Computed values

Calculations on an individual H atom on the (211) surface of W with transition-state theory on RPBE with PBEsol's prefactor (remark: the same calculation in r2SCAN+rVV10 missed its lab check on barriers) yield a hopping rate per path in the second easiest direction at 25 °C of 1.1 s⁻¹, a hopping rate per path in the second easiest direction at 100 °C of 460 s⁻¹, a hopping rate per path in the second easiest direction at 250 °C of 460000 s⁻¹ and a hopping rate per path in the second easiest direction at 400 °C of 2.2e+07 s⁻¹.
With transition-state theory on rev-vdW-DF2 with r2SCAN+rVV10's prefactor, we obtain for a single Pd atom adsorbed on clean GaAs(110) (remark: the same calculation in r2SCAN+rVV10 missed its lab check on barriers; it lies within the top layers, so is no ordinary adatom; the saddle lies beneath the surface) a hopping rate per path in the second easiest direction at 25 °C of 6.9e-06 s⁻¹, a hopping rate per path in the second easiest direction at 100 °C of 0.020 s⁻¹, a hopping rate per path in the second easiest direction at 250 °C of 180 s⁻¹ and a hopping rate per path in the second easiest direction at 400 °C of 29000 s⁻¹.